Calculated properties

compound & symmetry & case & theory & remark & result \\
\hline
a-InGaZnO (In:Ga:Zn = 1:1:2) & - & Zn atom (neighbours O at 1.91, 1.92 and 2.00 Å; H at 1.69 Å; nearest metal In at 3.02 Å; 1.69 Å from the defect) at an O vacancy holding two H (charge 0; as two H on metals; the missing O was bonded to 3 In and 1 Zn; nearest metals In at 2.1 Å, Zn at 2.3 Å, In at 2.5 Å, In at 2.6 Å and Zn at 3.4 Å) & r²SCAN & not checked against measurements; a learned potential made the glass; includes a lasting rearrangement of the glass; with the core hole its sign may differ & initial-state ΔBE(Zn 1s) vs. the Zn mean in the defect-free film 0.81 eV; initial-state contribution to the Zn 1s binding energy shift, referenced to the same atom with no defect present 0.74 eV \\
α-quartz SiO2 & P3221 & Al on Si's site next to As on Si's site, charge +1, spin 1/2, about C1 symmetry, nucleus: Al with 4 O at 1.68 to 1.81 Å, part of the defect, 1.81 Å from the atom with the most spin & HSE06 & HSE06, which gave the structure, may spread the hole too far; the sign means little, as η is near 1 & ²⁷Al C$_{Q}$ -11.4 MHz; nuclear quadrupole coupling asymmetry η 0.98 \\
gaseous AuMe(PF3) & - & name: methyl(trifluorophosphine)gold & B2GP-PLYP-D3(BJ)//ωB97X-D3(BJ) & not checked against measurements & ionization energy without geometry relaxation 9.58 eV; adiabatic ionisation energy 9.10 eV; EA (adiabatic) 0.44 eV; anion VDE 3.08 eV \\
a-InGaZnO (In:Ga:Zn = 2:3:1) & - & In atom (neighbours O at 2.09, 2.12, 2.13, 2.21 and 2.48 Å; nearest metal Zn at 3.19 Å; 2.52 Å from the defect) at interstitial H (charge 0; as H on metal; nearest metals Zn at 1.8 Å, Ga at 2.2 Å, In at 2.5 Å, Ga at 3.2 Å and Ga at 3.4 Å) & r²SCAN & a learned potential made the glass; the structure isn't a minimum in HSE06; this form is never the stable one in HSE06 & l = 0 component of the spin population in the atom's PAW augmentation sphere -0.004 electrons; p spin population ρ$_{p}$ inside the atom's PAW sphere -0.005 electrons; d spin density integrated over the atom's PAW sphere 0.000 electrons \\
wurtzite Al0.75Sc0.25N with B on 12.5% of the cation sites & - & stress-free, one quasi-random Al30Sc12B6N48 cell & PBEsol & the same calculation in HSE06 missed its lab check & calculated band gap (counting any defect levels) 2.03 eV \\
fluorosilicate glass (SiOF) with 7% F (modelled as Si36F8O68) & - & one NO molecule, at one cell's lowest site, centred 2.95 Å from the nearest atom of the undisturbed glass, closest contact N to O 2.88 Å & PBE0-D3(BJ) on r²SCAN+rVV10 geometries & not checked against measurements; the glass is a bond-switching model; the search can miss sites where the gas takes an electron or reacts & incorporation energy relative to the isolated gas species (negative if bound) -0.23 eV \\
gaseous SiCl(OSiH3) & - & name: chloro(siloxo)silicon & binary-encounter-Bethe (BEB) theory on Hartree-Fock orbitals with an ωB97M-V threshold & not checked against measurements & total electron-impact ionization cross section at 70 eV 11.2 Å²; total electron-impact ionization cross section at 100 eV 10.7 Å²; total electron-impact ionization cross section at 200 eV 8.32 Å²; total electron-impact ionization cross section at 500 eV 4.78 Å²; total electron-impact ionization cross section at 1000 eV 2.87 Å² \\
Ru(0001)-(2×2) with 0.25 ML of O in hcp sites & - & surface Ru atom (bonded to 9 Ru, and to N of the adsorbate; 1.2 Å below the adsorbate-free surface's top heavy atom) beside reacted NF3 (split into FN (on Ru) and 2 × F (on Ru)), coverage 0.99 per nm² & PBEsol ΔSCF on r²SCAN+rVV10 geometries & its lab check passed, but had no case like this; other products may be lower & Ru 3d5/2 core-level binding energy relative to E$_{F}$ (calibrated against one experimental peak) 279.70 eV; XPS chemical shift of Ru 3d5/2 from the substrate component -0.29 eV \\
strained Si(001)-2x1:H (−1.5% in-plane, negative for compression) & - & reaction H* + H* → H2(g) (recombinative desorption; both atoms leave one Si atom) with both atoms from the first of two neighbouring top atoms that aren't dimerised (SiH-H and SiH-H), 2.29 nm² cell & transition-state theory on ωB97M-V//r²SCAN+rVV10 with a CCSD(T) cluster correction & r2SCAN+rVV10 missed its lab check on barriers; a higher saddle may lie on the way & log k (base 10, s⁻¹), 400 °C -1.6; log k (base 10, s⁻¹), 600 °C 2.2; log k (base 10, s⁻¹), 800 °C 4.6; log k (base 10, s⁻¹), 1000 °C 6.3 \\
gaseous V(SH)4 & - & name: tetrakis(sulfanyl)vanadium & ωB97X-D3(BJ) & - & energy of zero-point vibrations 1.031 eV \\
polar orthorhombic (Pca21) ZrO2 with Gd on 12.5% of the cation sites and Nb on 12.5% of the cation sites & - & stress-free, one quasi-random Zr24Gd4Nb4O64 cell, single domain, axis 1 the long one and 3 along the polarization as counted from fluorite & LDA & not checked against measurements & elastic constant C$_{11}$ 359 GPa; elastic constant C$_{22}$ 371 GPa; elastic constant C$_{33}$ 337 GPa; elastic constant C$_{23}$ 125 GPa; elastic constant C$_{13}$ 115 GPa; elastic constant C$_{12}$ 151 GPa \\
beta-Si$_{3}$N$_{4}$ & - & H–vacancy defect pair (H$_{\mathrm{i}}$–V$_{\mathrm{N}}$), charge +1, spin 1/2, on the N site with 3 Si at a mean 1.73 Å, about Cs symmetry, nucleus: N with 3 Si at 1.69 to 1.74 Å, 3.16 Å from the atom with the most spin & PBEsol on HSE06 geometries & this charge is never the stable one & isotropic hyperfine parameter A$_{iso}$ of ¹⁴N 23.2 MHz; axial part b of the ¹⁴N hyperfine interaction (A∥ = a$_{iso}$ + 2b) 3.78 MHz; ¹⁴N nuclear quadrupole coupling constant -1.92 MHz; atomic spin population (Voronoi partitioning) 0.080 electrons \\
gas-phase reaction Al(dmap)I2 → Al(CH3N(CH2)CH2CH(CH3)O)I + HI & - & dmap: 1-dimethylamino-2-propoxide & ωB97M-V//PBE0-D3(BJ) & this method missed its lab check on main-group barriers; the saddle lies below the separated products; a bond opens before this saddle, over an unknown barrier & ΔH‡ at 298 K for one step 275.1 kJ mol⁻¹ \\
Mg-Zr co-doped wurtzite GaN with 25% Mg and 25% Zr on the cation sites & - & stress-free, one quasi-random Ga24Mg12Zr12N48 cell, uniform polarization reversal through the layered hexagonal structure & r²SCAN+rVV10 & not checked against measurements & ferroelectric switching barrier 119.9 meV per formula unit; energy difference between the reversed and initial states at fixed dopant positions -0.4 meV per formula unit; half the switched polarization along c 106.0 μC cm⁻² \\
OH-terminated amorphous Al$_{2}$O$_{3}$ (7.2 OH nm⁻²) & - & reaction [C5H7O2]* + MoOCl4 → Cl* + [C5H7O2]MoOCl3* at a full inhibitor layer of acetylacetone (enol) (bound by Hacac + OH* → C5H7O2* + H2O; 3.6 per nm²), 1.11 nm² cell, gas at 10 Pa & transition-state theory on optB88-vdW//r²SCAN+rVV10 & not checked against measurements; a higher saddle may lie on the way; a product has no bond to the surface, and might desorb; an unconfirmed saddle; one patch of a glass that a learned potential made; the adsorbed precursor is ionized, so this holds only at about one per cell; the slab has a lower form; with estimated vibrations & log10 of the site-normalized net reaction rate in s⁻¹ at 250 °C, with competing channels neglected -21.4; log10 of the site-normalized net reaction rate in s⁻¹ at 400 °C, with competing channels neglected -16.7; log10 of the site-normalized net reaction rate in s⁻¹ at 550 °C, with competing channels neglected -13.7 \\
monoclinic HfO2 & P21/c & F on O's site next to a vacancy of O, charge -2, spin 1/2, on the O site with 4 Hf at a mean 2.20 Å and the O site with 3 Hf at a mean 2.08 Å, about C1 symmetry, nucleus: Hf with 7 O at 2.06 to 2.23 Å, 3.95 Å from the atom with the most spin & PBEsol on HSE06 geometries & hardly checked against measurements for such a metal; the orbital term is left out, and may be large; the isotropic part lacks core polarization & isotropic component of the ¹⁷⁷Hf hyperfine tensor 21.3 MHz; ¹⁷⁷Hf dipolar HFC A$_{dip}$ (A∥ = A$_{iso}$ + 2A_dip) -0.90 MHz \\
3C-SiC & - & Ge atom occupying a Si lattice site (GeSi), neutral & r²SCAN + T-matrix and Boltzmann transport & this method missed its lab check; may not be converged in the phonon mesh & 300 K lattice thermal conductivity at a defect density of 1E17 cm-3 504 W/m·K; phonon heat conductivity for 1 × 10¹⁸ defects per cubic centimetre at 300 K 493 W/m·K; lattice thermal conductivity κ$_{l}$ (300 K, 1e19 defects/cm³) 424 W/m·K; κ$_{L}$ at 300 K with 1 × 10²⁰ defects/cm³ 264 W/m·K; lattice part of the thermal conductivity at 300 K with 1 × 10²¹ defects per cm³ 120 W/m·K \\
CH$_{2}$CH(O)CH$_{2}$NC adsorbed on δ-Ni$_{2}$Si(100) (b < a < c setting) with Ni termination & - & - & rev-vdW-DF2 & - & d(C_ads–Ni_surf), shortest 1.81 Å; d(O_ads–Si_surf), shortest 1.69 Å; longest C-N bond length in the adsorbate 1.43 Å; longest C-C bond length in the adsorbate 1.54 Å; C–O bond length in the adsorbate 1.44 Å \\
ligand redistribution CuCl(g) + Zn(C$_{2}$H$_{5}$)$_{2}$(g) → Cu(C$_{2}$H$_{5}$)(g) + Zn(C$_{2}$H$_{5}$)Cl(g) & - & - & PW6B95-D3(BJ)//ωB97X-D3(BJ) & not checked against measurements & ΔH of reaction at 298 K -24.8 kJ mol⁻¹ \\
elementary step NH$_{3}$* + F* → NH$_{2}$* + HF* on Al/Co-terminated CoAl(110) & - & - & rev-vdW-DF2 & - & length of the breaking N-H bond in the transition state 1.58 Å; H-F separation at the saddle point for the nascent bond 1.05 Å; rigid-slab imaginary frequency at the first-order saddle point, given as a positive number 251 cm⁻¹; Bader charge on the adsorbate in the transition state (net) -0.80 e; change in forward activation energy on including zero-point energy -0.12 eV \\
the reaction HCN* → CH* + N* on Al/Rh-terminated RhAl(110) & - & - & harmonic transition-state theory on r²SCAN+rVV10//rev-vdW-DF2 & the same calculation in rev-vdW-DF2 missed its lab check on barriers & lg(k$_{fwd}$/s⁻¹) at 200 °C -7.5; lg(k$_{fwd}$/s⁻¹) at 300 °C -4.0; lg(k$_{fwd}$/s⁻¹) at 400 °C -1.5; log10 k$_{b}$ (s⁻¹ per site, unit coverages) at 300 °C 2.3; log10 of the reactive sticking coefficient at 300 °C -7.3 \\
a-InGaZnO (In:Ga:Zn = 3:1:2) & - & O atom (bonded to 1 In, 1 Ga and 1 Zn; 3.56 Å from the defect) at interstitial H (charge +1; as a hydroxyl; nearest metals In at 2.6 Å, In at 2.7 Å, In at 2.7 Å, Zn at 2.9 Å and Ga at 3.0 Å) & r²SCAN & not checked against measurements; a learned potential made the glass; the structure isn't a minimum in HSE06; without the cell's charged background, about 0.2 eV higher per unit of positive charge; with the core hole its sign may differ & initial-state ΔBE(O 1s) vs. the O mean in the defect-free film 0.20 eV; initial-state contribution to the O 1s binding energy shift, referenced to the same atom with no defect present 0.00 eV \\
polar orthorhombic (Pca21) Hf0.5Zr0.5O2 with Ca on 3.12% of the cation sites and compensating vacancies on 1.56% of the O sites & - & (111) film at 0% biaxial strain, one quasi-random Zr16Hf15CaO63 cell, uniform polarization reversal with the polar and spacer layers swapping roles & r²SCAN & not checked against measurements & ferroelectric switching barrier 54.0 meV per formula unit; energy difference between the reversed and initial states at fixed dopant positions 16.4 meV per formula unit; half the switched polarization along c 47.6 μC cm⁻² \\
rock-salt LaTe & Fm-3m & r2SCAN structure & r²SCAN + Boltzmann transport with a constant mean free path & this method missed its lab check; without dispersion, so weakly bound layers or chains may lie too far apart & Hall carrier density at 295 K from the absolute value of the average Hall coefficient 1.90 ×10²² cm⁻³; Hall mobility at 295 K normalized to a 1 nm mean free path 2.33 cm²/(V s) \\
H-terminated Si$_{0.5}$Ge$_{0.5}$(100)-(2×1) (one H per dimer atom) & - & O atom (in O2; bonded to O, and to Si of the surface; one of 2 alike) of reacted O2 (inserted into a surface Si-Si bond), coverage 0.82 per nm² & r²SCAN ΔSCF on r²SCAN+rVV10 geometries & one random arrangement of the alloy; other products may be lower; less sure, as electrons probably drifted into a level that the hole pulls down & O 1s XPS peak position on a binding-energy scale zeroed at the adsorbate-free surface's vacuum level and calibrated with one measured line 536.31 eV \\
interstitial O at the NiAl(110)/Ta-terminated WC-type TaN(0001) interface & - & one solute atom per 1.51 nm², matched at 13:20 surface cells, rotated by 16.1°, TaN strained by 1.5% and -0.6% & r²SCAN & not checked against measurements; an idealized interface, with no sites tried inside the TaN; the host has moments that may be an artifact; the conductor would break within itself first & surface segregation energy of an interstitial solute from bulk NiAl onto the TaN fracture surface (< 0 when bound) -5.17 eV \\
anatase TiO$_{2}$ & - & Fe atom occupying a Ti lattice site (FeTi), charge +2, spin 2, about Cs symmetry, nucleus: O with 1 Fe at 1.90 Å and 2 Ti at 2.16 to 2.33 Å, 1.9 Å from the atom with the most spin & PBEsol on HSE06 geometries & a lower, rearranged state exists & isotropic hyperfine parameter a for ¹⁷O -8.14 MHz; anisotropic ¹⁷O hyperfine coupling constant b (A∥ = a + 2b) -23.0 MHz; C$_{Q}$(¹⁷O) -7.20 MHz; atomic spin population (Voronoi partitioning) 0.688 electrons \\
initially unpassivated RuAl(110) with hydrogen adsorbed to an areal density of 16.0 atoms/nm² & - & 1.00 nm² cell & r²SCAN+rVV10 & r2SCAN+rVV10's magnetism here may be an artefact & number of back bonds broken in the simulation cell 0.0 \\
Ir self-diffusion along the coincidence interface of Ir(111) with TiN(001) & - & matched at 16:11 surface cells, rotated by 4.3°, TiN strained by 3.6% and 0.3% & r²SCAN & this method missed its lab check; an idealized interface & E$_{vf}$ of Ir 1.14 eV; Ir self-interstitial atom formation energy 3.79 eV \\
pair of neutral Co and Br atoms in vacuum & - & lowest electronic state found, the interaction energy over the bare nuclei's repulsion & scalar-relativistic r²SCAN & not checked against measurements; r2SCAN's free Co atom has a configuration that isn't the lowest in CCSD(T) & screening function at an interatomic distance of 0.9 Å 0.0112; screening function at an interatomic distance of 1 Å 0.00750; screening function at an interatomic distance of 1.1 Å 0.00503; screening function at an interatomic distance of 1.2 Å 0.00335; screening function at an interatomic distance of 1.3 Å 0.00218; screening function at an interatomic distance of 1.4 Å 0.00136 \\
gas-phase dissociation ZrCl3(NEtMe) → ZrCl3 + NEtMe & - & - & PBE0-D3(BJ)//ωB97X-D3(BJ) & not checked against measurements & bond dissociation energy D_0 3.78 eV \\
bare Au(111) facet & - & reaction MoCl5 → MoCl4* + Cl* (dissociative adsorption), 1.16 nm² cell & rev-vdW-DF2//r²SCAN+rVV10 & r2SCAN+rVV10 missed its lab check on barriers & transition-state energy relative to the adsorbed state 0.39 eV; energy of the transition state above the separated reactants -0.69 eV; reverse barrier height E$_{b}$,rev 0.08 eV; overall reaction barrier, maximum energy rise from any state to a subsequent state 0.39 eV \\